First-principles data

DFT (r2SCAN) run on low-density amorphous structure of InGaZnO₄ at 5.53 grams per cubic centimetre, Ga atom (bonded to 4 O at 1.84 to 1.87 Å) (the lower in coupling of 2 such), melt-quench model no. 4, without defects (remark: such values missed their lab check; a learned potential made the glass) finished: quadrupole coupling C_Q of ⁷¹Ga = -11.6 MHz, field-gradient asymmetry η = 0.47
DFT (r2SCAN) run on amorphous Ga-Zn-O with Ga:Zn = 1:2, Ga atom (with a share of the trapped electrons; neighbours O at 1.81, 1.93 and 1.93 Å; nearest metal Ga at 2.52 Å; 1.5 Å from the defect) at an O vacancy (charge 0; the missing O was bonded to 2 Ga and 1 Zn; nearest metals Ga at 1.5 Å, Ga at 1.6 Å, Zn at 2.0 Å, Zn at 2.7 Å and Zn at 3.6 Å) (remark: such values missed their lab check; a learned potential made the glass) finished: quadrupole coupling C_Q of ⁷¹Ga = 23.8 MHz, field-gradient asymmetry η = 0.82
HSE06 on r2SCAN geometries run on amorphous InGaZnO_x (In/Ga/Zn molar ratio 1/2/1), Ga atom (bonded to 5 O; 3.74 Å from the defect) at interstitial H (charge +1; as a hydroxyl; nearest metals Zn at 2.5 Å, Zn at 2.5 Å, Zn at 2.5 Å, Ga at 3.2 Å and Ga at 3.2 Å) (remark: such values missed their lab check; a learned potential made the glass) finished: quadrupole coupling C_Q of ⁷¹Ga = 10.1 MHz
LAK on r2SCAN geometries run on amorphous In-Ga-Zn oxide (In:Ga:Zn = 2:2:1), Ga atom (bonded to 5 O at 1.88 to 2.02 Å), defect-free, quenched sample 7 (remark: such values missed their lab check; a learned potential made the glass) finished: quadrupole coupling C_Q of ⁷¹Ga = 7.7 MHz
HSE06 on r2SCAN geometries run on amorphous In-Ga oxide (In:Ga = 1:1), Ga atom (bonded to 4 O; to 5 O without the defect; 2.29 Å from the defect) at an O vacancy (charge +2; the missing O was bonded to 3 In and 1 Ga; nearest metals In at 2.2 Å, Ga at 2.3 Å, In at 2.5 Å, In at 2.6 Å and Ga at 3.8 Å) (remark: such values missed their lab check; a learned potential made the glass) finished: quadrupole coupling C_Q of ⁷¹Ga = 13.7 MHz
HSE06 on r2SCAN geometries run on amorphous Ga₂O₃ (a-Ga₂O₃), Ga atom (bonded to 4 O; 3.79 Å from the defect) at an O vacancy holding one H (charge -1; as H on metal; the missing O was bonded to 3 Ga; nearest metals Ga at 1.8 Å, Ga at 1.9 Å, Ga at 2.4 Å, Ga at 3.3 Å and Ga at 3.6 Å) (remark: such values missed their lab check; a learned potential made the glass; metals trap two of the electrons, and in HSE06 such forms are almost never as stable as charge +1; the sign means little, as η is near 1) finished: quadrupole coupling C_Q of ⁷¹Ga = -19.3 MHz
HSE06 on r2SCAN geometries run on amorphous In-Ga-O with In:Ga = 1:5, Ga atom (bonded to 4 O; to 5 O without the defect; 2.22 Å from the defect) at an O vacancy holding two H (charge +2; as one H on metal and a hydroxyl; the missing O was bonded to 3 Ga; nearest metals Ga at 2.0 Å, Ga at 2.2 Å, Ga at 2.6 Å, Ga at 3.2 Å and Ga at 3.4 Å) (remark: such values missed their lab check; a learned potential made the glass) finished: quadrupole coupling C_Q of ⁷¹Ga = -23.7 MHz
DFT (r2SCAN) run on amorphous In-Ga-Zn oxide (In:Ga:Zn = 1:3:2), Ga atom (bonded to 4 O; 3.65 Å from the defect) at interstitial H (charge -1; as a hydroxyl; nearest metals Ga at 2.4 Å, In at 2.7 Å, In at 2.8 Å, Ga at 3.1 Å and Zn at 3.4 Å) (remark: such values missed their lab check; a learned potential made the glass; metals trap two of the electrons, and in HSE06 such forms are almost never as stable as charge +1) finished: quadrupole coupling C_Q of ⁷¹Ga = 14.5 MHz, field-gradient asymmetry η = 0.09
LAK on r2SCAN geometries run on amorphous InGaZnO_x (In/Ga/Zn molar ratio 3/2/1), Ga atom (bonded to 4 O; 2.84 Å from the defect) at an O vacancy (charge +2; the missing O was bonded to 2 In, 1 Ga and 1 Zn; nearest metals Zn at 2.5 Å, In at 2.8 Å, Ga at 2.8 Å, In at 3.3 Å and In at 3.5 Å) (remark: such values missed their lab check; a learned potential made the glass; includes a lasting rearrangement of the glass; the sign means little, as η is near 1) finished: quadrupole coupling C_Q of ⁷¹Ga = 33.2 MHz
HSE06 on r2SCAN geometries run on amorphous In-Ga-Zn oxide (In:Ga:Zn = 3:1:1), Ga atom (bonded to 4 O; 3.14 Å from the defect) at interstitial H (charge -1; as H on metal; nearest metals In at 1.8 Å, Ga at 1.8 Å, In at 3.1 Å, Ga at 3.1 Å and In at 3.4 Å) (remark: such values missed their lab check; a learned potential made the glass; usually not the lowest form at this charge; the sign means little, as η is near 1) finished: quadrupole coupling C_Q of ⁷¹Ga = -9.1 MHz
LAK on r2SCAN geometries run on amorphous InGaZnO_x (In/Ga/Zn molar ratio 1/4/1), Ga atom (bonded to 5 O at 1.87 to 2.11 Å), melt-quench model no. 2, without defects (remark: such values missed their lab check; a learned potential made the glass) finished: quadrupole coupling C_Q of ⁷¹Ga = -14.5 MHz
LAK on r2SCAN geometries run on amorphous In-Ga-O with In:Ga = 3:1, Ga atom (bonded to 4 O; 3.34 Å from the defect) at interstitial H (charge -1; as H on metal; nearest metals In at 1.8 Å, In at 2.0 Å, Ga at 3.3 Å, Ga at 3.4 Å and Ga at 3.5 Å) (remark: such values missed their lab check; a learned potential made the glass; usually not the lowest form at this charge; includes a lasting rearrangement of the glass) finished: quadrupole coupling C_Q of ⁷¹Ga = 13.8 MHz